Simulation summary

crystal; theory; remark; formation energy of substitutional Cu on the Ta site (referenced to the elemental solids) [eV]
one copper atom incorporated substitutionally on the tantalum sublattice 3.3 Å beneath the epsilon-TaN(10-11) surface terminated by nitrogen; r2SCAN+rVV10 on rescaled rev-vdW-DF2 geometries; the same calculation in rev-vdW-DF2 missed its lab check on pure metals; 3.93